DFT results

formula; symmetry; system; method; hole effective mass (harmonic mean over directions) [m₀]
lead tin titanium oxide Pb2SnTiO6; #225; -2.25% biaxial strain in the (001) plane, other dimensions held; DFT (PBE); 0.451